Computed values

At the r²SCAN+rVV10 level, Li2SrCdCl6 [C2/c] shows an average net Bader charge per Li atom of 0.90 e, an average net Bader charge per Sr atom of 1.63 e, an average net Bader charge per Cd atom of 1.24 e and an average net Bader charge per Cl atom of -0.78 e.
At the r2SCAN meta-GGA level, RhCuZn₂ [Fm3̄m] shows an average net Bader charge per Rh atom of -0.69 e, an average net Bader charge per Cu atom of 0.01 e and an average net Bader charge per Zn atom of 0.34 e.
According to r²SCAN+rVV10, Sr₆AsN₂I₃ [C2/m] has an average net Bader charge per Sr atom of 1.42 e, an average net Bader charge per As atom of -1.98 e, an average net Bader charge per N atom of -2.03 e and an average net Bader charge per I atom of -0.83 e.
At the r²SCAN+U level, V₅O₄(BO₃)₂ [P2₁2₁2] shows an average net Bader charge per V atom of 1.87 e, an average net Bader charge per B atom of 2.42 e and an average net Bader charge per O atom of -1.42 e.
According to r2SCAN meta-GGA, Mg₃MnNi₈ [R3m] has an average net Bader charge per Mg atom of 1.60 e, an average net Bader charge per Mn atom of 0.61 e and an average net Bader charge per Ni atom of -0.68 e.
According to r²SCAN+rVV10, Rb₄U₃Se₁₀ [I4/mmm] has an average net Bader charge per Rb atom of 0.84 e, an average net Bader charge per U atom of 1.97 e and an average net Bader charge per Se atom of -0.93 e.
According to r2SCAN meta-GGA, TaMo₇ [Cmmm] has an average net Bader charge per Ta atom of 0.63 e and an average net Bader charge per Mo atom of -0.09 e.
At the r2SCAN meta-GGA level, V₃Zn₂N [P4₁32] shows an average net Bader charge per V atom of 0.96 e, an average net Bader charge per Zn atom of -0.56 e and an average net Bader charge per N atom of -1.75 e.
According to r²SCAN+U, K₂NaMnO₄ [Fddd] has an average net Bader charge per K atom of 0.85 e, an average net Bader charge per Na atom of 0.88 e, an average net Bader charge per Mn atom of 1.92 e and an average net Bader charge per O atom of -1.13 e.
According to r2SCAN meta-GGA, SrPd₅Bi₂ [Immm] has an average net Bader charge per Sr atom of 1.43 e, an average net Bader charge per Pd atom of -0.41 e and an average net Bader charge per Bi atom of 0.31 e.
At the r2SCAN meta-GGA level, CaGaGe [Imm2] shows an average net Bader charge per Ca atom of 1.37 e, an average net Bader charge per Ga atom of -0.27 e and an average net Bader charge per Ge atom of -1.10 e.
According to r²SCAN+rVV10, Ra2ThS6 [P42/nmc] has an average net Bader charge per Ra atom of 1.55 e, an average net Bader charge per Th atom of 2.33 e and an average net Bader charge per S atom of -0.91 e.